Simulation summary

Compound, System, Method, Remark, Fermi-referenced Ir 4f7/2 XPS binding energy calibrated to a single measured peak [eV], Ir 4f7/2 core-level shift with respect to the substrate line [eV], "Ir 4f7/2 XPS shift due to initial-state effects, measured from the substrate's own peak [eV]", Final-state component of the Ir 4f7/2 CLS (referenced to the substrate line) [eV]
uncovered (111) face of iridium, "surface Ir atom (bonded to 9 Ir, and to C and Ru of the adsorbate; 0.2 Å above the adsorbate-free surface's top heavy atom; one of 2 alike) beside intact adsorbed RuCp2, surface concentration Γ = 0.98 nm⁻²", r²SCAN ΔSCF on r²SCAN+rVV10 geometries, "its lab check passed, but had no case like this; partly dissociated, with a bond stretched by over 18%; at best metastable, as a reacted form is lower", 60.49, -0.31, -0.44, 0.13